Computed values

## quartz (SiO₂) (No. 154), (Hf_Si + As_Si) complex, charge 0, spin 1/2, about C1 symmetry, nucleus: O with 1 As at 1.72 Å and 1 Hf at 1.97 Å, 1.72 Å from the atom with the most spin
HSE06 results
remark: this charge is never the stable one
smallest-magnitude principal value of the ¹⁷O hyperfine tensor: -0.78 MHz
¹⁷O principal hyperfine coupling constant (middle by magnitude): -1.06 MHz
¹⁷O principal hyperfine coupling constant (largest in magnitude): -17.0 MHz
core contribution to the ¹⁷O Fermi contact term: 3.46 MHz

## monoclinic Ga₂O₃, (Oᵢ + Ti_Ga) complex, charge 0, spin 1/2, on the Ga site with 6 O at a mean 2.00 Å, about C1 symmetry, nucleus: O with 3 Ga at 1.81 to 1.96 Å, 4.35 Å from the atom with the most spin
HSE06 results
remark: this charge is never the stable one
smallest-magnitude principal value of the ¹⁷O hyperfine tensor: -11.6 MHz
¹⁷O principal hyperfine coupling constant (middle by magnitude): -11.7 MHz
¹⁷O principal hyperfine coupling constant (largest in magnitude): -26.5 MHz
core contribution to the ¹⁷O Fermi contact term: 3.76 MHz

## monoclinic ZrO₂, (Mg_Zr + C_O) complex, charge -1, spin 1/2, on the O site with 3 Zr at a mean 2.09 Å, about C1 symmetry, nucleus: O with 4 Zr at 2.05 to 2.28 Å, 2.59 Å from the atom with the most spin
HSE06 results
remark: this charge is never the stable one
smallest-magnitude principal value of the ¹⁷O hyperfine tensor: -9.63 MHz
¹⁷O principal hyperfine coupling constant (middle by magnitude): -9.76 MHz
¹⁷O principal hyperfine coupling constant (largest in magnitude): -18.9 MHz
core contribution to the ¹⁷O Fermi contact term: 2.02 MHz

## wurtzite ZnO, (N_O + Ga_Zn) complex, charge +1, spin 1/2, about Cs symmetry, nucleus: O with 1 Ga at 1.88 Å and 3 Zn at 2.02 to 2.04 Å, 3.03 Å from the atom with the most spin
HSE06 results
smallest-magnitude principal value of the ¹⁷O hyperfine tensor: 0.83 MHz
¹⁷O principal hyperfine coupling constant (middle by magnitude): 0.89 MHz
¹⁷O principal hyperfine coupling constant (largest in magnitude): -7.46 MHz
core contribution to the ¹⁷O Fermi contact term: 2.12 MHz

## theta-Al₂O₃, (N_O + F_O) complex, charge +1, spin 1/2, on the O site with 3 Al at a mean 1.83 Å and the O site with 3 Al at a mean 1.79 Å, about C1 symmetry, nucleus: O with 3 Al at 1.76 to 1.90 Å, 2.62 Å from the atom with the most spin
HSE06 results
smallest-magnitude principal value of the ¹⁷O hyperfine tensor: -12.1 MHz
¹⁷O principal hyperfine coupling constant (middle by magnitude): -12.2 MHz
¹⁷O principal hyperfine coupling constant (largest in magnitude): -41.5 MHz
core contribution to the ¹⁷O Fermi contact term: 7.75 MHz

## zircon-type ZrSiO₄, (Va_O + F_O) complex, charge -2, spin 1/2, about Cs symmetry, nucleus: O with 1 Si at 1.73 Å and 2 Zr at 2.10 to 2.23 Å, 3.89 Å from the atom with the most spin, mean of 2 alike
HSE06 results
smallest-magnitude principal value of the ¹⁷O hyperfine tensor: -15.0 MHz
¹⁷O principal hyperfine coupling constant (middle by magnitude): -15.5 MHz
¹⁷O principal hyperfine coupling constant (largest in magnitude): -18.7 MHz
core contribution to the ¹⁷O Fermi contact term: 0.15 MHz

## polar orthorhombic HfO₂ (No. 29), (Sr_Hf + N_O) complex, charge 0, spin 1/2, on the O site with 3 Hf at a mean 2.10 Å, about C1 symmetry, nucleus: O with 3 Hf at 1.99 to 2.18 Å, 2.72 Å from the atom with the most spin
HSE06 results
remark: the electron may be partly the host's own
smallest-magnitude principal value of the ¹⁷O hyperfine tensor: -2.95 MHz
¹⁷O principal hyperfine coupling constant (middle by magnitude): -3.06 MHz
¹⁷O principal hyperfine coupling constant (largest in magnitude): -12.5 MHz
core contribution to the ¹⁷O Fermi contact term: 2.34 MHz

## tetragonal rutile SnO₂, point defect W_Sn, charge +1, spin 1/2, about D2h symmetry, nucleus: O with 3 Sn at 2.06 to 2.08 Å, 3.8 Å from the atom with the most spin, mean of 4 alike
HSE06 results
remark: sensitive to the k-mesh
smallest-magnitude principal value of the ¹⁷O hyperfine tensor: -6.11 MHz
¹⁷O principal hyperfine coupling constant (middle by magnitude): -6.41 MHz
¹⁷O principal hyperfine coupling constant (largest in magnitude): -9.89 MHz
core contribution to the ¹⁷O Fermi contact term: 0.86 MHz

## quartz-type GeO₂, (N_O + Hf_Ge) complex, charge +1, spin 1, about C1 symmetry, nucleus: O with 1 Ge at 1.73 Å and 1 Hf at 1.90 Å, 2.88 Å from the atom with the most spin
HSE06 results
smallest-magnitude principal value of the ¹⁷O hyperfine tensor: 0.03 MHz
¹⁷O principal hyperfine coupling constant (middle by magnitude): 0.54 MHz
¹⁷O principal hyperfine coupling constant (largest in magnitude): -3.85 MHz
core contribution to the ¹⁷O Fermi contact term: 1.10 MHz

## hexagonal La₂O₃, (Oᵢ + Y_La) complex, charge -1, spin 1/2, about Cs symmetry, nucleus: O with 1 O at 2.09 Å, 1 Y at 2.17 Å and 2 La at 2.39 Å, part of the defect and with the most spin
HSE06 results
remark: this charge is never the stable one
smallest-magnitude principal value of the ¹⁷O hyperfine tensor: -6.24 MHz
¹⁷O principal hyperfine coupling constant (middle by magnitude): -6.78 MHz
¹⁷O principal hyperfine coupling constant (largest in magnitude): -263 MHz
core contribution to the ¹⁷O Fermi contact term: 73.7 MHz

## rock-salt MgO, point defect Pt_Mg, charge 0, spin 1, about Oh symmetry, nucleus: O with 5 Mg at 2.02 to 2.12 Å and 1 Pt at 2.23 Å, 2.23 Å from the atom with the most spin, mean of 6 alike
HSE06 results
smallest-magnitude principal value of the ¹⁷O hyperfine tensor: -28.8 MHz
¹⁷O principal hyperfine coupling constant (middle by magnitude): -28.8 MHz
¹⁷O principal hyperfine coupling constant (largest in magnitude): -56.4 MHz
core contribution to the ¹⁷O Fermi contact term: 6.82 MHz

## cubic Y₂O₃, (Hᵢ + Si_Y) complex, charge +1, spin 1/2, on the Y site with 6 O at a mean 2.28 Å, about C1 symmetry, nucleus: O with 3 Y at 2.20 Å, 2.9 Å from the atom with the most spin
HSE06 results
remark: this charge is never the stable one
smallest-magnitude principal value of the ¹⁷O hyperfine tensor: -15.1 MHz
¹⁷O principal hyperfine coupling constant (middle by magnitude): -15.2 MHz
¹⁷O principal hyperfine coupling constant (largest in magnitude): -29.4 MHz
core contribution to the ¹⁷O Fermi contact term: 3.59 MHz